Simulation summary

When one Ar atom in LaAlO$_3$ in the amorphous state (at one cell's lowest site, centred 1.93 Å from the nearest atom of the undisturbed glass, closest contact Ar to O 2.83 Å) is calculated with PBE0-D3(BJ) on r2SCAN+rVV10 geometries (remark: not checked against measurements; a learned potential made the glass; bonds of the glass change), the solution energy (from the free gas, negative if bound) is 0.82 eV.

We ran r2SCAN+rVV10 on the etch step (*Ge)(*GeH)2GeCl + H2O(g) → (*Ge)(*GeH)GeCl(OH) + *GeH2 (H2O breaking the Ge-Ge chain bond) on Ge(110), with one H on each top Ge atom (1.36 nm² cell) and found that its length of the new Ge-O bond in the product is 1.80 Å and its length of the new Ge-H bond in the product is 1.53 Å.

When the aqueous-phase hydrolysis of the Sc-O linkage by H$_3$O⁺ in the ScF$_2$(H$_2$O)-OSc(OH)$_2$(H$_2$O) cluster representing Sc$_2$O$_3$ (3 further explicit waters, etchant at 1 mol/L, hydrolysis) is calculated with PBE0-D3(BJ)/SMD//B3LYP-D4 (remark: this method missed its lab check; includes the metal's uptake of water; the metal may hold too few waters; forms with a further bridge, which can be much lower, were left out), the Gibbs energy of the reactant complex relative to the separated reactants (25 °C) is -105.2 kJ/mol and the Gibbs energy of the transition state relative to the separated reactants (Sc-O breaks, 25 °C) is -63.4 kJ/mol.

We ran r2SCAN molecular dynamics on the recoil ejection of H from the surface of AlN(10$\bar{1}$0) with a single F on each outermost Al and a single H on each outermost N (kick along the outward normal to the H atom, which has 1 H-N bond to the surface and lies 0.64 Å below the highest atom, 0.93 nm² cell at 0 K) (remark: not checked against measurements; from the kinematics of one elastic head-on hit from behind, so not a sputtering threshold) and found that its minimum He ion energy to give the threshold recoil is 8.34 eV, its minimum Ne ion energy to give the threshold recoil is 29.6 eV, its minimum Ar ion energy to give the threshold recoil is 55.9 eV, its minimum Kr ion energy to give the threshold recoil is 114 eV, its minimum Xe ion energy to give the threshold recoil is 177 eV and its minimum electron energy to give the threshold recoil is 2.46 keV.

When the band of the Si-O stretch of OH bonded to Si (mixed with the motion of the slab's own bonds; bend of OH bonded to Si; the higher in wavenumber of 2 such; 6 modes per cell) at the reacting site after the step O-H* + MoOCl4 → O-MoOCl3* + HCl on low-cristobalite SiO$_2$(101) (single-silanol coverage: 4.9 nm⁻²) (1.6 nm² cell) is calculated with rev-vdW-DF2 (remark: such values missed their lab check in r2SCAN+rVV10; the product may have lower forms), the harmonic wavenumber (intensity-weighted mean) is 946 cm-1.

We ran transition-state theory on rev-vdW-DF2//r2SCAN+rVV10 on the etch step (*C)3SiF + F(g) → (*C)2SiF2 + *C• (F• breaking the Si-C back bond, from the Si side) on 4H-SiC(0001), with one F on each top Si atom (0.98 nm² cell) (remark: r2SCAN+rVV10 missed its lab check on barriers; on the hexagonally stacked one of this polytype's two terraces; semilocal DFT tends to lower or remove radicals' barriers) and found that its log10 of the rate of crossing the barrier in s⁻¹ (from the gas at 1 Torr, per free site, 25 °C) is 3.0, its log10 of the rate of crossing the barrier in s⁻¹ (from the gas at 1 Torr, per free site, 250 °C) is 3.3, its log10 of the rate of crossing the barrier in s⁻¹ (from the gas at 1 Torr, per free site, 600 °C) is 3.6 and its log10 of the rate constant of crossing the barrier in s⁻¹ (from the adsorbed state, 25 °C) is 8.8.

When Au$_{Be}$ in bromellite (BeO) is calculated with r2SCAN with HSE06 band edges (remark: spin-orbit coupling matters here, and is left out; less sure for a partly filled d or f shell; an unsure finite-size correction; the host's gap may be too narrow; this method missed its lab check), the transition level above valence band (+2/+1) is 1.16 eV, the transition level below conduction band (+2/+1) is 8.40 eV, the transition level above valence band (-1/-3) is 7.94 eV and the transition level below conduction band (-1/-3) is 1.63 eV.

When the H_i–H_i defect pair in Mo [Im$\bar{3}$m, cubic] (108-site supercell, 3.69 Å apart, sharing no host neighbours, each H beside 4 Mo) is calculated with RPBE on rescaled r2SCAN geometries (remark: not checked against measurements), the binding energy (positive if they attract) is -0.002 eV.

We ran harmonic transition-state theory on r2SCAN+rVV10//rev-vdW-DF2 on the Si$_3$H$_8$* → SiH$_3$SiH$_2$SiH$_2$* + H* step on Si-terminated t-MoSi$_2$(112) at a C$_6$H$_6$ precoverage of 1.8 nm⁻² (1.65 nm² cell) (remark: the same calculation in rev-vdW-DF2 missed its lab check on clean surfaces' barriers; an adsorbed state may be short-lived) and found that its log10 of the backward rate constant in s⁻¹ (300 °C, per site at unit coverages) is 0.2.

When the second transition state in the aqueous cleavage of the Ge-O bond of Ge(OH)3-OSiH3 (a cluster model of SiGe's oxide) by HF2⁻ (no further explicit waters, etchant at 1 mol/L, associative path; at this point: Ge-O breaks and H transfer) is calculated with ωB97M-V/SMD//B3LYP-D4, the Ge-O Wiberg bond order (bond to the leaving group) is 0.16, the intrinsic atomic orbital charge on the central Ge is 1.80 e and the intrinsic atomic orbital charge on the leaving O is -0.92 e.

When CHC(O)O on Ir(100) is calculated with rev-vdW-DF2, the shortest bond from adsorbate C to surface Ir is 2.08 Å, the shortest bond from adsorbate O to surface Ir is 2.10 Å, the C-H bond length within the adsorbate is 1.10 Å, the C-C bond length within the adsorbate is 1.48 Å and the longest C-O bond length within the adsorbate is 1.43 Å.

We ran RPBE//rev-vdW-DF2 on decomposition of adsorbed Rh(CH$_2$CHCH$_2$)(CH$_2$CHCH) to adsorbed Rh(CH$_2$CHCH$_2$) and adsorbed CH$_2$CHCH on the Rh(100) surface and found that its activation barrier from the adsorbed reactant is 0.09 eV.

We ran r2SCAN on HSE06 geometries on the Sc$_{Hf}$-Y$_{Zr}$ complex in ZrHfO$_4$ [Pc, monoclinic] (polar orthorhombic phase, Hf and Zr in alternate (001) planes, charge -1, spin 1/2, about C1 symmetry, nucleus: O with 1 Hf at 2.04 Å, 1 Sc at 2.16 Å and 1 Zr at 2.16 Å, 2.73 Å from the atom with the most spin) (remark: this charge is never the stable one; in a test radical the isotropic part was over 25% off the all-electron value) and found that its isotropic ¹⁷O hyperfine coupling a is -11.3 MHz and its axial ¹⁷O hyperfine coupling b (A∥ = a + 2b) is -10.6 MHz.

We ran RPBE on r2SCAN geometries on Mg diffusing by the vacancy mechanism in NbC [Fm$\bar{3}$m, cubic] (on Nb's site, paired with a vacancy of Nb) (remark: the same calculation in r2SCAN missed its lab check; the ideal crystal is unstable in this method) and found that its activation energy of diffusion at a fixed vacancy concentration is 4.92 eV.

We ran HSE06 hybrid DFT on the C$_{O}$-Hf$_{Al}$ complex in α-Al$_2$O$_3$ (charge 0, spin 1/2, about C1 symmetry, nucleus: O with 4 Al at 1.87 to 1.94 Å, 2.83 Å from the atom with the most spin) (remark: the sign means little, as η is near 1) and found that its quadrupole coupling eQVzz/h of ¹⁷O is 2.16 MHz and its field-gradient asymmetry η is 0.97.

We ran ωB97M-V/SMD//B3LYP-D4 with no outer waters and a literature proton hydration energy on the aqueous equilibrium [Bi(C6H5N3)(H2O)8]³⁺ ⇌ [Bi(C6H5N3)(OH)(H2O)6]²⁺ + H2O + H⁺ (ligand, in any protonation state: benzotriazole) (remark: this method missed its lab check; the method's mean absolute error on like measurements is 4.1 log units) and found that its pKa at 25 °C is -0.6 and its standard Gibbs energy of reaction at 25 °C is -3.4 kJ/mol.

We ran DFT (PBEsol) on P21/c Hf$_{0.5}$Zr$_{0.5}$O$_2$ with N substituting on 3.12% of anion sites, charge-balanced by O vacancies at 1.56% site concentration (clamped to the polar phase's (001) plane at -2% biaxial strain, in its own lowest orientation, one quasi-random Hf16Zr16O61N2 cell) (remark: not checked against measurements) and found that its mean static permittivity (at fixed strain) is 18.4, its static permittivity normal to the film (at fixed strain, with its long axis along the film's normal and its twofold axis in the film's plane) is 16.1, its mean optical permittivity is 5.25, its lowest principal static permittivity (at fixed strain) is 15.8, its middle principal static permittivity (at fixed strain) is 19.4 and its highest principal static permittivity (at fixed strain) is 20.0.

We ran r2SCAN+rVV10 on cubic rocksalt (B1) GaN with lithium and silicon substituting 2.08% and 4.17% of the cations, respectively (stress-free, one quasi-random Ga45Si2LiN48 cell) (remark: this method missed its lab check) and found that its energy relative to the wurtzite phase is 851.7 meV per formula unit.

When Al on Y's site next to N on O's site in cubic Y2O3 [Ia-3] (charge 0, spin 1/2, on the Y site with 6 O at a mean 2.28 Å, about C1 symmetry, nucleus: Al with 3 O at 1.84 to 1.88 Å and 1 N at 1.95 Å, part of the defect, 1.95 Å from the atom with the most spin) is calculated with HSE06 hybrid DFT (remark: the isotropic part lacks core polarization), the isotropic ²⁷Al hyperfine coupling a is -35.3 MHz and the axial ²⁷Al hyperfine coupling b (A∥ = a + 2b) is -0.69 MHz.

When an O atom (bonded to 2 In and 1 Ga; 2.52 Å from the defect) at interstitial H (charge +1; as a hydroxyl; nearest metals Ga at 2.6 Å, In at 2.7 Å, In at 2.8 Å, In at 2.8 Å and Ga at 3.1 Å) in indium gallium oxide (amorphous, 2 In per 1 Ga) is calculated with HSE06 on r2SCAN geometries (remark: such values missed their lab check; a learned potential made the glass), the quadrupole coupling C_Q of ¹⁷O is 5.43 MHz.

We ran PBEsol ΔSCF on r2SCAN+rVV10 geometries on an N atom (in C8H24N4Ta; bonded to 2 C and Ta; N-C 1.45 Å, N-Ta 2.03 Å) of the adsorbed product of the step O-H* + Ta(NMe2)5 → O-Ta(NMe2)4* + HNMe2 on hydroxylated wurtzite ZnO(0001), with 5.6 bridging OH per nm² (coverage 0.92 per nm²) (remark: not checked against measurements; the slab has an unscreened polarization field; the product may have lower forms) and found that its core-level N 1s binding-energy shift (relative to N bonded to 2 C and Ta in gaseous Ta(NMe2)5, a mean over 5 such atoms) is -2.09 eV.

When an ordered monolayer of the amine C10H6F17N (R-NH2 → RNH2*, R = 1H,1H,2H,2H-perfluorodecyl) on bare (100)-oriented TiN surface is calculated with BEEF-vdW on rev-vdW-DF2 geometries (remark: this kind of calculation missed its lab check), the packing density with the lowest energy per molecule (out of 2.8, 3.2 and 3.74) is 3.20 molecules/nm².

When C$_{i}$ in beta-Ga$_2$O$_3$ (charge +1, spin 1/2, about C1 symmetry, nucleus: C with 2 O at 1.34 to 1.40 Å and 1 Ga at 1.89 Å, part of the defect and with the most spin) is calculated with PBEsol on HSE06 geometries (remark: this charge is never the stable one), the isotropic ¹³C hyperfine coupling a is 76.9 MHz, the axial ¹³C hyperfine coupling b (A∥ = a + 2b) is 64.7 MHz and the net spin on the atom (in its Voronoi cell) is 0.580 electrons.

We ran r2SCAN-D4//ωB97X-D3(BJ) on gaseous ReO (name: rhenium monoxide) (remark: not checked against measurements; a ground state's spin is unsure; lacks the spin-orbit correction; this method's vertical and adiabatic electronic energies are in an impossible order, so at least one is poor) and found that its adiabatic electron affinity is 1.62 eV.